MACE-MPA-0 (machine-learned potential) gives AlSnSe2 (I4/mcm) a bulk modulus of 33 GPa. GFN1-xTB (tight binding) predicts that In2AlP2As (P3m1) has a bulk modulus of 64 GPa. PET-MAD-S 1.6+D3(BJ) (machine-learned potential) gives CsPbSb (P6_3mc) a bulk modulus of 20 GPa. PET-MAD-S 1.6+D3(BJ) (machine-learned potential) predicts that Sr4Au2AsP (P2/m) has a bulk modulus of 32 GPa. DFT-PBEsol gives CaBe2As2 (P-3m1) a bulk modulus of 75 GPa. MACE-MPA-0 (machine-learned potential) gives Ba2Cd2Au4ZnAg (C222) a bulk modulus of 48 GPa. DFT (LDA) gives LiLa2AuO2Se2 (P-4m2) a bulk modulus of 82 GPa. PET-OMat-S+D3(BJ) (machine-learned potential) gives CsScS2 (P-3m1) a bulk modulus of 49 GPa. MACE-MPA-0 (machine-learned potential) gives Ta4Mo3 (R-3m) a bulk modulus of 264 GPa. PET-OMat-S (machine-learned potential) predicts that Al5P3As2 (R3m) has a bulk modulus of 75 GPa. DFT-PBEsol predicts that BaCa2Al (P4/mmm) has a bulk modulus of 19 GPa. DFT-PBEsol predicts that CdSn2ZnO4 (Pm) has a bulk modulus of 62 GPa. DFT-HSE06 gives TaW2Mo5 (I4/mmm) a bulk modulus of 286 GPa. DFT-PBEsol predicts that Be2Nb (P6/mmm) has a bulk modulus of 165 GPa. DFT-PBEsol gives Na2Mg2Si2O7 (P-31m) a bulk modulus of 116 GPa. SevenNet-0 (machine-learned potential) predicts that Nb2Mo2VCr3C4 (I4mm) has a bulk modulus of 279 GPa. DFT-PBEsol predicts that Nb2RuNiSn2 (I-42d) has a bulk modulus of 166 GPa. DFT-PBEsol gives Hg3ZnS3Te (R3m) a bulk modulus of 56 GPa. DFT-PBEsol gives Y4Sc2C3 (C2/m) a bulk modulus of 65 GPa. MACE-MPA-0 (machine-learned potential) predicts that YTi2 (R-3m) has a bulk modulus of 66 GPa. PET-OMat-S (machine-learned potential) predicts that ZrZn5 (Cmmm) has a bulk modulus of 84 GPa. rVV10 predicts that SiGeS2Se2 (Imma) has a bulk modulus of 21 GPa. DFT-PBEsol gives InGa2Al3Sb6 (P3m1) a bulk modulus of 50 GPa. HISS predicts that MgNiGa (I4mm) has a bulk modulus of 85 GPa.